When a complex of Be substituting for Al and C substituting for N in wurtzite aluminum nitride (space group P63mc) (charge -1, spin 1/2, about C3v symmetry, nucleus: Al with 3 N at 1.89 to 1.93 Å and 1 C at 1.90 Å, 1.9 Å from the atom with the most spin, mean of 3 alike) is calculated with DD-PBE0 on HSE06 geometries (remark: the isotropic part lacks core polarization), the ²⁷Al isotropic hyperfine coupling constant is -25.0 MHz and the ²⁷Al anisotropic hyperfine constant b (A∥ = a + 2b) is 2.34 MHz.